With TASK, we obtain for a near-interface O vacancy in a-SiO2/β-Ga2O3(-201) (site 1.0 Å inside β-Ga2O3, measured from interface 1, coordinated by 3 Ga) (remark: one site in one model; shallow levels aren't counted) a stable charge with the Fermi level at the VBM of β-Ga2O3 of 2 e and a stable charge with the Fermi level at the CBM of β-Ga2O3 of 0.00 e. With HISS, we obtain for interstitial hydrogen near the interface of amorphous Al2O3 on (-201) β-Ga2O3 (0.2 Å into the β-Ga2O3 from interface 1, bonded to 1 O at charge +1, bonded to 3 Al at charge -1) (remark: one site in one model; shallow levels aren't counted; includes a wider rearrangement of the stack) a stable charge with the Fermi level at the VBM of β-Ga2O3 of 1 e and a stable charge with the Fermi level at the CBM of β-Ga2O3 of -1 e.